DFT results

Calculations on AlNbO4 (F-43m, No. 216) (at 8 GPa) with r2SCAN meta-GGA (remark: without LO-TO splitting) yield a maximum zone-center phonon frequency (no LO-TO splitting) of 1145 cm^-1. With GGA-PBEsol, we obtain for Na2PdS2 (Immm, No. 71) (remark: doubtful) a ⟨ε∞⟩ of 7.141 and a static refractive index n(0) averaged over directions of 2.672. With HISS, we obtain for In4N2PAs (I-42m, No. 121) an average volume per atom of 20.2 Å3/atom. With PET-OMAD-S (machine-learned potential), we obtain for Ca4MgSe5 (R-3m, No. 166) an average volume per atom of 24.2 Å3/atom. Calculations on CdHg3SSe3 (Pm) with r2SCAN meta-GGA yield an average volume per atom of 28.5 Å3/atom. Calculations on BeTe (F-43m, No. 216) (+1% biaxial strain in the (111) plane) with r2SCAN meta-GGA yield an energy difference ΔE with respect to the unstrained lattice of 1.981 meV atom⁻¹ and an average of the two in-plane principal stresses (tension taken as positive) of 1.390 GPa. Calculations on HgZn4S4Te (R3m) with GGA-PBEsol yield an elastic stiffness constant C44 of 22.00 GPa, a Poisson's ratio (Voigt–Reuss–Hill average) of 0.327, an aggregate compressional wave velocity VP of 4.294 km/s, a transverse sound velocity vt of the polycrystalline aggregate of 2.179 km/s and an elastic Debye temperature θD of 259.4 K. Calculations on BaCdSn (Cmcm, No. 63) with HSE06 hybrid DFT yield an average volume per atom of 34.5 Å3/atom. With PBEsol+DMFT, we obtain for YCo4Ga (F-43m, No. 216) (-3% uniaxial strain along [001], other dimensions held) a largest long-lived d-shell local moment in the paramagnetic state of 0.604 Bohr magnetons, a largest instantaneous d-shell moment m_inst of 1.534 Bohr magnetons and a mass enhancement m*/m of 2.042. Calculations on CdGaAlSeS2Te (P1, No. 1) (on the lattice of MgGaAlSeS2Te) with r2SCAN meta-GGA yield a static k value of 9.2. Calculations on BaSr2Mg (Fm-3m, No. 225) with GGA-PBEsol yield a lowest Γ-point phonon frequency excluding acoustic modes (imaginary reported as negative) of 80.32 cm^-1 and an electron mean free path λ (300 K) of 6.266 nm. With HSE06 hybrid DFT, we obtain for AlB4N5 (Imm2, No. 44) (+1% biaxial strain in the (001) plane) a computed band gap Eg of 4.60 eV. With r2SCAN meta-GGA, we obtain for Mo8CrW (P-1, No. 2) a density of states within about 0.4 eV of the Fermi energy of 0.635 states/eV per atom, a maximum phonon frequency at Γ (simulation cell) of 274.1 cm^-1 and an alloy formation enthalpy from the I4/m parent compounds Mo4Cr and Mo4W of 6.277 meV atom⁻¹. With GGA-PBEsol, we obtain for LuMo5 (P4/mmm) (on the lattice of LaMo5) a density of states within about 0.2 eV of the Fermi energy of 0.842 states/eV per atom. With GGA-PBEsol, we obtain for Rb2TiCl4Br2 (I4/mmm, No. 139) a static k value of 9.1. With DFT-LDA, we obtain for CsAuMgTe2 (Cmme, No. 67) (remark: doubtful: it includes the strain energy of another functional's geometry) an E_f of -0.71 eV atom⁻¹. Calculations on KTlGeCl6 (F-43m, No. 216) (on the lattice of CsKGeCl6) with GGA-PBEsol yield a lowest Γ-point phonon frequency excluding acoustic modes (imaginary reported as negative) of -25.48 cm^-1. With HSEsol, we obtain for Al3GaSiO8 (Cm) a computed band gap Eg of 5.97 eV. Calculations on TaSiC2 (Pmn21, No. 31) with r2SCAN meta-GGA yield a density of states within about 0.2 eV of the Fermi energy of 0.324 states/eV per atom. With HSE12s+SOC, we obtain for MgVPb (P4/nmm) (at 4 GPa) an average volume per atom of 19.2 Å3/atom. With HSE06 hybrid DFT, we obtain for InGa2AlAs4 (Amm2, No. 38) an a-axis length of 4.092 Å, a cell parameter along the b axis of 8.184 Å, a length of lattice vector c of 11.60 Å, a density of 4.968 g/cm^3, a mean NN distance of 2.480 Å and a shortest bond length from Ga to its first coordination sphere of 2.446 Å. Calculations on NiAl3 (C2/m, No. 12) (+2% uniaxial strain along [100]) with PET-OMAD-S (machine-learned potential) (remark: without LO-TO splitting) yield a maximum zone-center phonon frequency (no LO-TO splitting) of 392 cm^-1. Calculations on Sr2LaTaO6 (R-3, No. 148) with HSE06 hybrid DFT yield a density of 6.460 g/cm^3, a mean NN distance of 2.136 Å, an a-axis length of 6.051 Å, a length of lattice vector c of 14.38 Å and a mean Sr-site bond distance (CN = 6) of 2.621 Å. With PBEsol+U, we obtain for Cd2Zn3STe4 (R3m) (remark: doubtful: the gap is so narrow that the bands may be inverted) a direction-averaged hole mass mh (harmonic mean) of 0.160 m₀. With HISS+SOC, we obtain for L12 TiPt3 (Pm-3m, No. 221) (remark: without LO-TO splitting) a maximum zone-center phonon frequency (no LO-TO splitting) of 180 cm^-1. Calculations on Ba2GeI6 (R-3m) with optB88-vdW yield an effective mass of electrons of 0.45 m₀. Calculations on Ni4SnSiO8 (F-43m, No. 216) (at 2 GPa) with HSE06 hybrid DFT (remark: without LO-TO splitting) yield a maximum zone-center phonon frequency (no LO-TO splitting) of 801 cm^-1. Calculations on Co3NiSi8 (Pm-3m, No. 221) with WC yield a density of states within about 0.4 eV of the Fermi energy of 0.297 states/eV per atom. With optB88-vdW, we obtain for Ba2SbZnN (P4/mmm, No. 123) (remark: without LO-TO splitting) a maximum zone-center phonon frequency (no LO-TO splitting) of 264 cm^-1. Calculations on RbVI3 (P63/mmc, No. 194) (on the lattice of CsVI3) with GGA-PBEsol yield a total magnetic moment per atom of 0.60 μB per atom. When MoO3 (orthorhombic, Pnma) is measured, the density is 4.69 g/cm³. With r2SCAN meta-GGA, we obtain for MoO3 (Pnna) an a-axis length of 5.622 Å, a cell parameter along the b axis of 7.157 Å, a length of lattice vector c of 5.456 Å, a density of 4.355 g/cm^3 and a mean NN distance of 1.767 Å. With HSE06 hybrid DFT, we obtain for Ta2CrFe (P4/mmm, No. 123) a density of states within about 0.2 eV of the Fermi energy of 0.551 states/eV per atom, a spin polarization around the Fermi energy of -7.12 % and a largest on-site spin moment of 2.421 Bohr magnetons.